Simulation summary

Formula & Space group & Case & Functional & Remark & Result \\
\hline
m-HfO$_2$($\bar{1}$11) (hydroxylated, terminal OH 2.3/nm², bridging OH 2.3/nm²) & - & ordered monolayer of the aminosilane C10H17NSi (O-H* + R-SiMe2(NMe2) → O-SiMe2R* + HNMe2, R = phenyl), packing density 2.29 molecules/nm², 1 per supercell & rev-vdW-DF2 & this kind of calculation missed its lab check; such changes were mostly too negative & change in work function on coating (the step in the vacuum level, with no band bending) -0.18 eV \\
amorphous Ga-Zn-O with Ga:Zn = 1:5 & - & O atom (neighbours Ga at 1.82 Å (which has 4 O), Zn at 1.96 Å (4 O), Zn at 1.97 Å (4 O)), no defects, quench #4, broadening = 1 eV, energy calibrated to expt. ZnO peak & r2SCAN with a full core hole & such values missed their lab check; a learned potential made the glass & onset of the O K-edge absorption (where the cross-section reaches 0.25 Mb) 532.07 eV; centroid of the O K-edge absorption (over 528 to 548 eV) 538.52 eV; peak energy of the O K-edge absorption (1st of 2 peaks) 534.9 eV; peak energy of the O K-edge absorption (2nd of 2 peaks) 542.7 eV \\
reaction Ru(EtCp)* + O* → Ru* + cyclo[C(CH2CH3)(O)CHCHCHCH]* on Ru(10-15) & - & - & harmonic transition-state theory on rev-vdW-DF2 & this method missed its lab check on barriers; an adsorbate's ring lies on the surface, and has nearly left its metal; the saddle is only one stage's, and another may be higher; the barrier may be far too high, as the path may not begin at the reactant's lowest pose; DFT didn't follow the whole path & log10 of the forward rate constant in s⁻¹ (200 °C, per site at unit coverages) -15.7; log10 of the forward rate constant in s⁻¹ (300 °C, per site at unit coverages) -10.7; log10 of the forward rate constant in s⁻¹ (400 °C, per site at unit coverages) -7.2 \\
tungsten carbide (W$_2$C) & #162 & point defect La$_{\mathrm{W}}$ & PBEsol on r2SCAN geometries & not checked against measurements & solution energy (against bulk La and bulk W) 3.17 eV \\